Computed values

Q: What does HSE06 give for the C-C pair (C_O–C_O) in beta-gallium oxide (C2/m) (charge +1, spin 1/2, on the O site with 3 Ga at a mean 1.91 Å and the O site with 3 Ga at a mean 1.91 Å, about Ci symmetry, nucleus: O with 3 Ga at 1.81 to 1.95 Å, 3.36 Å from the atom with the most spin, mean of 2 alike)?
A: The ¹⁷O A_iso is -8.61 MHz, the ¹⁷O dipolar hyperfine coupling T (A∥ = a_iso + 2T) is -2.80 MHz, the ¹⁷O CQ is 6.77 MHz, the η is 0.07, the net unpaired spin inside the atomic Voronoi polyhedron is 0.015 electrons and the atomic s spin population ρs (PAW sphere) is 0.001 electrons.

Q: What does PBEsol on HSE06 geometries give for Tc on the Zr site (Tc_Zr) in monoclinic zirconia (P21/c) (charge +1, spin 1, about C1 symmetry, nucleus: O with 1 Tc at 1.97 Å and 2 Zr at 2.13 to 2.17 Å, 1.97 Å from the atom with the most spin)?
A: The ¹⁷O A_iso is -0.04 MHz, the ¹⁷O dipolar hyperfine coupling T (A∥ = a_iso + 2T) is -6.34 MHz, the ¹⁷O CQ is -4.39 MHz and the net unpaired spin inside the atomic Voronoi polyhedron is 0.131 electrons.

Q: What does HSE06 give for Cu on Zn's site next to Na on Zn's site in wurtzite ZnO (P63mc) (charge -1, spin 1/2, about Cs symmetry, nucleus: O with 1 Cu at 1.86 Å, 2 Zn at 1.92 Å and 1 Na at 2.22 Å, 1.86 Å from the atom with the most spin)?
A: The ¹⁷O A_iso is -30.5 MHz, the ¹⁷O dipolar hyperfine coupling T (A∥ = a_iso + 2T) is -17.9 MHz, the ¹⁷O CQ is 4.11 MHz, the η is 0.38, the net unpaired spin inside the atomic Voronoi polyhedron is 0.103 electrons and the atomic s spin population ρs (PAW sphere) is 0.004 electrons.

Q: What does DD-PBE0 on HSE06 geometries give for the vacancy-Si pair (V_O–Si_Hf) in zircon-type hafnium silicate (charge -1, spin 1/2, about C1 symmetry, nucleus: O with 2 Si at 1.67 to 1.76 Å and 1 Hf at 2.23 Å, 1.76 Å from the atom with the most spin)?
A: The ¹⁷O A_iso is -13.9 MHz, the ¹⁷O dipolar hyperfine coupling T (A∥ = a_iso + 2T) is -4.99 MHz, the ¹⁷O CQ is 4.42 MHz and the net unpaired spin inside the atomic Voronoi polyhedron is 0.026 electrons.

Q: What does r2SCAN on HSE06 geometries give for Cr on the Ti site (Cr_Ti) in tetragonal strontium titanate (I4/mcm) (charge -1, spin 3/2, about C1 symmetry, nucleus: O with 1 Ti at 1.90 Å, 1 Cr at 1.97 Å and 3 Sr at 2.65 to 2.75 Å, 1.97 Å from the atom with the most spin, mean of 3 alike) (remark: some of the distortion may be the host's own; its structure isn't quite that of the measured centre; in a test radical the isotropic part was over 25% off the all-electron value)?
A: The ¹⁷O A_iso is 0.96 MHz and the ¹⁷O dipolar hyperfine coupling T (A∥ = a_iso + 2T) is 0.93 MHz.

Task: estimate the DD-PBE0 on HSE06 geometries result for Si on Hf's site next to interstitial O in HfZrO4 (Pc) (polar orthorhombic phase, Hf and Zr in alternate (001) planes, charge -1, spin 1/2, about C1 symmetry, nucleus: O with 1 Si at 1.75 Å, 1 O at 1.98 Å and 2 Zr at 2.14 to 2.29 Å, part of the defect and with the most spin) (remark: this charge is never the stable one).
Answer: ¹⁷O A_iso -68.7 MHz, ¹⁷O dipolar hyperfine coupling T (A∥ = a_iso + 2T) -80.9 MHz and net unpaired spin inside the atomic Voronoi polyhedron 0.478 electrons

Task: estimate the PBEsol on HSE06 geometries result for the Mg-C pair (Mg_Al–C_Al) in sapphire (alumina) (charge +3, spin 3/2, about C1 symmetry, nucleus: O with 4 Al at 1.88 to 2.07 Å, 4.46 Å from the atom with the most spin) (remark: the ground state is unsure).
Answer: ¹⁷O A_iso -6.25 MHz, ¹⁷O dipolar hyperfine coupling T (A∥ = a_iso + 2T) -12.7 MHz, ¹⁷O CQ -2.23 MHz and net unpaired spin inside the atomic Voronoi polyhedron 0.237 electrons

Task: estimate the r2SCAN on HSE06 geometries result for Fe on the Mg site (Fe_Mg) in B1 magnesium oxide (charge -1, spin 3/2, about D2h symmetry, nucleus: O with 5 Mg at 2.00 to 2.08 Å and 1 Fe at 2.23 Å, 2.23 Å from the atom with the most spin, mean of 4 alike) (remark: in a test radical the isotropic part was over 25% off the all-electron value).
Answer: ¹⁷O A_iso -12.6 MHz and ¹⁷O dipolar hyperfine coupling T (A∥ = a_iso + 2T) -1.77 MHz

Task: estimate the r2SCAN on HSE06 geometries result for the Cu-Ca pair (Cu_i–Ca_Hf) in monoclinic hafnium oxide (charge 0, spin 1/2, about C1 symmetry, nucleus: O with 1 Cu at 1.93 Å and 3 Hf at 2.14 to 2.21 Å, 1.93 Å from the atom with the most spin) (remark: in a test radical the isotropic part was over 25% off the all-electron value).
Answer: ¹⁷O A_iso -35.8 MHz and ¹⁷O dipolar hyperfine coupling T (A∥ = a_iso + 2T) -17.4 MHz

Q: What does DD-PBE0 on HSE06 geometries give for the Zn-N pair (Zn_In–N_O) in cubic indium oxide (charge -1, spin 1/2, on the In site with 6 O at a mean 2.19 Å, about C1 symmetry, nucleus: O with 1 Zn at 2.07 Å and 3 In at 2.18 to 2.24 Å, 2.92 Å from the atom with the most spin)?
A: The ¹⁷O A_iso is -9.73 MHz, the ¹⁷O dipolar hyperfine coupling T (A∥ = a_iso + 2T) is -4.86 MHz, the ¹⁷O CQ is 1.74 MHz and the net unpaired spin inside the atomic Voronoi polyhedron is 0.025 electrons.

Q: What does PBEsol on HSE06 geometries give for the F-F pair (F_O–F_O) in hexagonal germanium dioxide (charge -1, spin 1/2, about C1 symmetry, nucleus: O with 2 Ge at 1.72 to 1.82 Å, 1.82 Å from the atom with the most spin, the lower in isotropic coupling's size of 2 such) (remark: this charge is never the stable one)?
A: The ¹⁷O A_iso is -82.2 MHz, the ¹⁷O dipolar hyperfine coupling T (A∥ = a_iso + 2T) is -7.80 MHz, the ¹⁷O CQ is -7.01 MHz and the net unpaired spin inside the atomic Voronoi polyhedron is 0.058 electrons.

Task: estimate the DD-PBE0 on HSE06 geometries result for Al on La's site next to a vacancy of O in hexagonal La2O3 (P-3m1) (charge +1, spin 1/2, on the O site with 6 La at a mean 2.73 Å, about Cs symmetry, nucleus: O with 1 Al at 1.80 Å and 3 La at 2.52 to 2.68 Å, 5.4 Å from the atom with the most spin, mean of 2 alike).
Answer: ¹⁷O A_iso -7.41 MHz, ¹⁷O dipolar hyperfine coupling T (A∥ = a_iso + 2T) -1.43 MHz, ¹⁷O CQ -1.54 MHz and net unpaired spin inside the atomic Voronoi polyhedron 0.042 electrons

Q: What does PBEsol on HSE06 geometries give for Ga on Si's site next to interstitial Cu in alpha-quartz SiO2 (P3221) (charge +1, spin 1/2, about C1 symmetry, nucleus: O with 1 Si at 1.64 Å, 1 Ga at 1.90 Å and 1 Cu at 1.97 Å, 1.97 Å from the atom with the most spin)?
A: The ¹⁷O A_iso is -44.8 MHz, the ¹⁷O dipolar hyperfine coupling T (A∥ = a_iso + 2T) is -19.1 MHz, the ¹⁷O CQ is 5.41 MHz and the net unpaired spin inside the atomic Voronoi polyhedron is 0.114 electrons.

Q: What does DD-PBE0 on HSE06 geometries give for F on O's site next to N on O's site in anatase TiO2 (I41/amd) (charge +1, spin 1/2, about Cs symmetry, nucleus: O with 3 Ti at 1.91 to 2.00 Å, 2.75 Å from the atom with the most spin, mean of 2 alike) (remark: this charge is never the stable one)?
A: The ¹⁷O A_iso is -10.6 MHz, the ¹⁷O dipolar hyperfine coupling T (A∥ = a_iso + 2T) is -6.28 MHz, the ¹⁷O CQ is 0.89 MHz and the net unpaired spin inside the atomic Voronoi polyhedron is 0.038 electrons.

Q: What does HSE06 give for the N-La pair (N_O–La_Zr) in zirconium silicate (ZrSiO4) (I41/amd) (charge 0, spin 1, about Cs symmetry, nucleus: O with 1 Si at 1.61 Å, 1 Zr at 2.16 Å and 1 La at 2.34 Å, 2.76 Å from the atom with the most spin) (remark: the ground state is unsure)?
A: The ¹⁷O A_iso is -1.12 MHz, the ¹⁷O dipolar hyperfine coupling T (A∥ = a_iso + 2T) is -1.06 MHz, the ¹⁷O CQ is -2.99 MHz, the η is 0.46, the net unpaired spin inside the atomic Voronoi polyhedron is 0.013 electrons and the p contribution to the site's PAW-sphere spin magnetisation is 0.011 electrons.

Q: What does PBEsol on HSE06 geometries give for the O-O pair (O_i–O_i) in C-type yttrium oxide (charge +1, spin 1/2, about C1 symmetry, nucleus: O with 1 O at 1.46 Å and 3 Y at 2.23 to 2.43 Å, part of the defect, 2.72 Å from the atom with the most spin)?
A: The ¹⁷O A_iso is 1.01 MHz, the ¹⁷O dipolar hyperfine coupling T (A∥ = a_iso + 2T) is -1.98 MHz, the ¹⁷O CQ is -17.1 MHz and the net unpaired spin inside the atomic Voronoi polyhedron is 0.012 electrons.